DFT results

GeSiS4 in I-4, no. 82; r²SCANh; volume: 23.2 Å³ per atom